Simulation summary

## Zr2TiAl3(10-10) surface (P63/mmc, no. 194), film 14.0 angstroms in thickness
r2SCAN+SOC results
remark: doubtful: it includes the strain energy of another functional's geometry
surface energy σ: 1.73 J/m2

## Cs2N3Br (P4/mbm, no. 127)
PET-MAD-S 1.6 (machine-learned potential) results
volume: 27.7 Å3/atom